First-principles data

When a Zr atom (bonded to 6 O at 2.04 to 2.35 Å; 2.3 Å from the defect's centre; 4.2 Å into the amorphous ZrO2 from the interface) at an O vacancy (charge 0; 5.6 Å into the amorphous ZrO2 from the interface) in a stack of amorphous ZrO2 on amorphous Al2O3 is calculated with r2SCAN ΔSCF on HSE06 geometries (remark: atoms' shifts narrowly missed their lab check; one small model of the interface), the ΔBE(Zr 3d) vs. the interior mean of defect-free amorphous ZrO₂ is -1.11 eV. We ran r2SCAN ΔSCF on a Se substitutional on O in baddeleyite (ZrO₂) (charge +2, on the O site with 3 Zr at 2.05 to 2.16 Å, atom: Zr with 6 O at 2.02 to 2.18 Å and 1 Se at 2.96 Å, 2.3 Å from the defect) (remark: such values missed their lab check, which had only other elements) and found that its ΔE_B(Zr 3d) relative to the perfect crystal is 0.51 eV, its initial-state contribution to the Zr 3d core-level shift relative to the perfect crystal is 0.58 eV and its final-state contribution to the Zr 3d core-level shift relative to the perfect crystal is -0.07 eV. When a Ta–O defect pair (Ta_Hf–Oᵢ) in ordered Hf₀.₅Zr₀.₅O₂ [Pc, monoclinic] (polar orthorhombic phase, Hf and Zr in alternate (001) planes, charge +1, on the O site with 2 Zr at 2.04 to 2.16 Å and 1 Hf at 2.13 Å, atom: Zr with 8 O at 2.09 to 2.34 Å, 2.1 Å from the defect) is calculated with PBEsol ΔSCF on r2SCAN geometries (remark: such values missed their lab check, which had only other elements), the ΔE_B(Zr 3d) relative to the perfect crystal is 0.10 eV. We ran HSE06 ΔSCF on a Zr atom (bonded to 5 O at 1.98 to 2.20 Å; 8.6 Å from the defect's centre; 0.7 Å into the amorphous SiO2 from the SiO2/ZrO2 interface nearest the channel's upper face) at interstitial H (charge +1; 0.9 Å into the Si from the Si/SiO2 interface at the channel's upper face) in a stack of ZrO₂/SiO₂ bilayer on (001) silicon (remark: atoms' shifts narrowly missed their lab check; one small model of the interface; a final state kept from drawing electrons into an empty level; includes this model's interface dipole) and found that its ΔBE(Zr 3d) vs. the interior mean of defect-free amorphous ZrO₂ is 0.76 eV.